HSE06 on r²SCAN geometries predicts that an In atom (bonded to 6 O; 3.44 Å from the defect) at interstitial H (charge -1; as a hydroxyl; nearest metals Zn at 2.3 Å, Ga at 2.5 Å, In at 2.5 Å, Zn at 2.7 Å and Ga at 2.8 Å) in amorphous oxide with a metal composition of In:Ga:Zn = 4:1:1 (remark: such values missed their lab check, which had only other elements; a learned potential made the glass; it may ionize in a larger cell; metals trap two of the electrons, and in HSE06 such forms are almost never as stable as charge +1; the sign means little, as η is near 1) has a quadrupole coupling C_Q of ¹¹⁵In of 224 MHz.
r2SCAN predicts that an In atom (bonded to 6 O; 3.73 Å from the defect) at an O vacancy holding one H (charge +1; as H on metal; the missing O was bonded to 2 In, 1 Ga and 1 Zn; nearest metals In at 2.0 Å, In at 2.2 Å, Zn at 2.5 Å, Ga at 2.8 Å and Zn at 3.6 Å) in amorphous oxide with a metal composition of In:Ga:Zn = 5:1:3 (remark: such values missed their lab check, which had only other elements; a learned potential made the glass; the structure isn't a minimum in HSE06) has a quadrupole coupling C_Q of ¹¹⁵In of 184 MHz and a field-gradient asymmetry η of 0.39.
LAK on r²SCAN geometries gives an In atom (bonded to 6 O; 2.64 Å from the defect) at interstitial H (charge +1; as a hydroxyl; nearest metals Ga at 2.6 Å, In at 2.6 Å, Ga at 2.7 Å, In at 2.8 Å and In at 3.0 Å) in amorphous In-Ga-Zn oxide (In:Ga:Zn = 2:3:1) (remark: such values missed their lab check, which had only other elements; a learned potential made the glass) a quadrupole coupling C_Q of ¹¹⁵In of 187 MHz.
r²SCAN with semicore states predicts that an In atom (bonded to 6 O at 2.13 to 2.32 Å) in In-Ga-O in the amorphous phase (In:Ga at. ratio 1:1) (defect-free, quenched sample 4) (remark: such values missed their lab check, which had only other elements; a learned potential made the glass) has a quadrupole coupling C_Q of ¹¹⁵In of -223 MHz.
LAK on r²SCAN geometries gives an In atom (bonded to 6 O at 2.08 to 2.37 Å) in amorphous oxide with a metal composition of In:Ga:Zn = 3:1:2 (defect-free, quenched sample 2) (remark: such values missed their lab check, which had only other elements; a learned potential made the glass) a quadrupole coupling C_Q of ¹¹⁵In of 177 MHz.
LAK on r²SCAN geometries predicts that an In atom (bonded to 5 O; 3.58 Å from the defect) at an O vacancy (charge +2; the missing O was bonded to 1 In, 1 Ga and 1 Zn; nearest metals Zn at 2.3 Å, In at 3.3 Å, Ga at 3.3 Å and In at 3.6 Å) in low-density a-InGaZnO4 (ρ = 4.75 g/cm³) (remark: such values missed their lab check, which had only other elements; a learned potential made the glass) has a quadrupole coupling C_Q of ¹¹⁵In of 126 MHz.
LAK on r²SCAN geometries gives an In atom (bonded to 5 O at 2.06 to 2.34 Å) in amorphous oxide with a metal composition of In:Ga:Zn = 2:1:2 (defect-free, quenched sample 4) (remark: such values missed their lab check, which had only other elements; a learned potential made the glass) a quadrupole coupling C_Q of ¹¹⁵In of -188 MHz.
r2SCAN gives an In atom (bonded to 5 O; 2.75 Å from the defect) at interstitial H (charge -1; as a hydroxyl; nearest metals Ga at 2.4 Å, Zn at 2.6 Å, In at 2.7 Å, Ga at 2.8 Å and In at 2.9 Å) in amorphous oxide with a metal composition of In:Ga:Zn = 3:2:1 (remark: such values missed their lab check, which had only other elements; a learned potential made the glass; it may ionize in a larger cell; metals trap two of the electrons, and in HSE06 such forms are almost never as stable as charge +1) a quadrupole coupling C_Q of ¹¹⁵In of -147 MHz and a field-gradient asymmetry η of 0.86.
HSE06 on r²SCAN geometries gives an In atom (with a share of the trapped electrons; neighbours O at 2.12, 2.14, 2.15, 2.21 and 2.25 Å; nearest metal Zn at 3.18 Å; 2.26 Å from the defect) at an O vacancy (charge 0; the missing O was bonded to 4 In; nearest metals In at 1.7 Å, In at 2.3 Å, In at 2.6 Å, In at 2.7 Å and Ga at 3.4 Å) in amorphous oxide with a metal composition of In:Ga:Zn = 10:1:1 (remark: such values missed their lab check, which had only other elements; a learned potential made the glass; it may ionize in a larger cell) a quadrupole coupling C_Q of ¹¹⁵In of -95 MHz and a field-gradient asymmetry η of 0.57.
r2SCAN predicts that an In atom (bonded to 6 O; 3.69 Å from the defect) at an O vacancy holding two H (charge +2; as one H on metal and a hydroxyl; the missing O was bonded to 3 In; nearest metals In at 1.8 Å, In at 2.2 Å, In at 2.3 Å, In at 3.7 Å and In at 3.7 Å) in In-Ga-O in the amorphous phase (In:Ga at. ratio 3:1) (remark: such values missed their lab check, which had only other elements; a learned potential made the glass) has a quadrupole coupling C_Q of ¹¹⁵In of -253 MHz and a field-gradient asymmetry η of 0.44.
LAK on r²SCAN geometries gives an In atom (neighbours O at 2.09, 2.10, 2.16, 2.18 and 2.25 Å; nearest metal In at 3.09 Å; 2.19 Å from the defect) at an O vacancy (charge +2; the missing O was bonded to 2 In and 1 Ga; nearest metals In at 2.2 Å, Ga at 2.9 Å, Zn at 3.2 Å, In at 3.4 Å and Ga at 3.8 Å) in amorphous In-Ga-Zn oxide (In:Ga:Zn = 2:1:1) (remark: such values missed their lab check, which had only other elements; a learned potential made the glass) a quadrupole coupling C_Q of ¹¹⁵In of 273 MHz and a field-gradient asymmetry η of 0.21.
r2SCAN predicts that an In atom (bonded to 6 O at 2.10 to 2.36 Å) in amorphous In2O3 (defect-free, quenched sample 2) (remark: such values missed their lab check, which had only other elements; a learned potential made the glass) has a quadrupole coupling C_Q of ¹¹⁵In of -156 MHz and a field-gradient asymmetry η of 0.49.
r2SCAN gives an In atom (bonded to 5 O; 3.93 Å from the defect) at an O vacancy holding one H (charge -1; as H on metal; the missing O was bonded to 1 In, 1 Ga and 2 Zn; nearest metals Ga at 1.7 Å, Zn at 2.1 Å, In at 2.5 Å, Zn at 2.9 Å and Zn at 3.5 Å) in amorphous oxide with a metal composition of In:Ga:Zn = 4:2:3 (remark: such values missed their lab check, which had only other elements; a learned potential made the glass; it may ionize in a larger cell; metals trap two of the electrons, and in HSE06 such forms are almost never as stable as charge +1) a quadrupole coupling C_Q of ¹¹⁵In of 257 MHz and a field-gradient asymmetry η of 0.83.
r2SCAN predicts that an In atom (bonded to 5 O; 3.82 Å from the defect) at an O vacancy (charge 0; the missing O was bonded to 4 Zn; nearest metals Zn at 1.5 Å, Zn at 1.8 Å, Zn at 1.9 Å, Zn at 2.8 Å and Zn at 3.3 Å) in amorphous oxide with a metal composition of In:Ga:Zn = 1:1:4 (remark: such values missed their lab check, which had only other elements; a learned potential made the glass) has a quadrupole coupling C_Q of ¹¹⁵In of 246 MHz and a field-gradient asymmetry η of 0.32.
r2SCAN predicts that an In atom (bonded to 5 O at 2.05 to 2.39 Å) in amorphous In-Ga oxide (In:Ga = 2:1) (defect-free, quenched sample 2) (remark: such values missed their lab check, which had only other elements; a learned potential made the glass; the sign means little, as η is near 1) has a quadrupole coupling C_Q of ¹¹⁵In of -271 MHz and a field-gradient asymmetry η of 0.91.
HSE06 on r²SCAN geometries gives an In atom (bonded to 6 O; 2.60 Å from the defect) at an O vacancy (charge +2; the missing O was bonded to 3 In and 1 Zn; nearest metals Zn at 1.9 Å, In at 2.3 Å, In at 2.6 Å, In at 2.7 Å and In at 3.2 Å) in In-Zn-O in the amorphous phase (In:Zn at. ratio 2:1) (remark: such values missed their lab check, which had only other elements; a learned potential made the glass) a quadrupole coupling C_Q of ¹¹⁵In of -293 MHz.